We ran an optimally tuned hybrid with spin-orbit coupling on HgZn2BeTe4 (I-42m) and found that its computed E_g is 2.0 eV.
We ran DFT (r2SCAN) on ZnSi3C2N2 (No. 115) and found that its formation energy per atom is -0.6 eV per atom.
We ran hybrid DFT (HSE06) on CaSrLi3PN4 (No. 4) and found that its computed direct band gap is 3.75 eV, its computed E_gap with SO coupling is 3.69 eV, its density is 3.23 g/cm3 and its E_compound − E_competing phases is -27 meV atom⁻¹.
When IrRu2Pt3O12 (No. 65) is calculated with DFT (r2SCAN), the density is 10.07 g/cm3, the E_compound − E_competing phases is 11 meV atom⁻¹, the E_coh is 4.81 eV per atom and the DOS(E_F) is 0.07 per eV per atom.
We ran DFT (r2SCAN) on Sr4NaSiS4 (No. 111) and found that its net spin moment is 0.0 μ_B/atom.
When Ca2BaH6 (No. 189) is calculated with DFT (r2SCAN), the bulk modulus K is 41 GPa.
We ran DFT (r2SCAN) on Sn4RhTh4(100) surface (No. 215) and found that its surface energy per unit area is 0.8 J/m^2.
We ran hybrid DFT (HSE06) on V4Ca7LiO12 (No. 156) and found that its net spin moment is 0.0 μ_B/atom.
We ran r2SCANh on CrIn14Ge6S28 (No. 1) and found that its mean atomic volume is 23 Å³ per atom.
We ran DFT (r2SCAN) on Zr3AlSi2Se3 (No. 115) and found that its computed E_g is 0.0 eV.
We ran band alignment in G0W0 (on r2SCAN's bands) on RbK2TaO8(101) surface (No. 121) (remark: about 1.9 eV more on a face of like energy) and found that its ionisation energy of the most stable surface (G₀W₀) is 6.17 eV and its G0W0 electron affinity is -0.67 eV.
We ran the study of a defect in HSE06 (with r2SCAN's lattice and size correction) on Sb at the Hf position in magnesium hafnate (MgHfO3) (No. 148) and found that its HSE06 antimony donor ionization energy is 2.54 eV, its HSE06 acceptor ionisation energy of the defect, measured from the top of the valence band is 4.27 eV and its distance of the deepest charge transition level from the closer band edge, calculated with HSE06 is 2.54 eV.
We ran DFT (r2SCAN) on lithium orthoniobate (Li3NbO4) (No. 12) (elements: metals) and found that its formation energy of the most stable exchange antisite pair is 1.53 eV.
When RhBa24Sb5I30 (No. 12) is calculated with HSEsol, the formation energy per atom is -1.8 eV per atom.
When Mg8SbP3N12(010) surface (No. 8) is calculated with r2SCAN+rVV10 (remark: a learned potential puts a cut that couldn't be used 0.27 J/m² lower), the depth of the valence band maximum below the vacuum level in semilocal DFT is 4.16 eV and the χ (semilocal DFT) is 1.13 eV.
We ran DFT (r2SCAN) on Os2ZrSi2 (No. 139) and found that its bulk modulus K is 222 GPa.
We ran r2SCAN+rVV10 on AlK2ICl4 (No. 57) and found that its formation energy per atom is -2.0 eV per atom.
When Zr2GaAsS2 (No. 115) is calculated with DFT (r2SCAN), the mean atomic volume is 18 Å³ per atom.
When Ga2In4CuRh5 (No. 59) is calculated with r2SCAN+rVV10, the formation energy per atom is -0.5 eV per atom.
When Re3Mo3InTe6Se2 (No. 146) is calculated with hybrid DFT (HSE06), the computed E_g is 1.1 eV.
We ran HSE06+D3 on Cs2NaLi4SbTe2 (R3m) and found that its computed E_g is 1.8 eV.
We ran r2SCAN+D4 on Al4LiFrSb2Te4 (No. 119) and found that its formation energy per atom is -0.6 eV per atom.
When Ag2SiS3 (No. 12) is calculated with r2SCAN+rVV10, the formation energy per atom is -0.4 eV per atom.
We ran DFT (r2SCAN) on Sn3GaPd2 (No. 160) and found that its bulk modulus K is 93 GPa.